{"compound": "bilayer of GaSe-type Ga2SSe (S-Ga-Ga-Se from the bottom) on GaSe in AbbA CbbC stacking", "system": "sites labeled bottom to top, uppercase for anions and lowercase for cations, strained to the same lattice parameter", "method": "optB86b-vdW", "remark": "not checked against measurements; sensitive to the choice of valence shells", "energy relative to AbbA BaaB stacking [meV per unit cell]": -3.38, "interlayer spacing between the facing atomic planes [Å]": 3.124}
{"compound": "a bilayer of GaSe-type In2SeTe (Te-In-In-Se from the bottom) on GaSe-type In2SeTe (Se-In-In-Te from the bottom) in AbbA AccA stacking", "system": "sites lettered from the bottom, anions in capitals", "method": "LDA", "remark": "not checked against measurements", "energy relative to AbbA BaaB stacking [meV per unit cell]": 95.05, "interlayer spacing between the facing atomic planes [Å]": 4.012}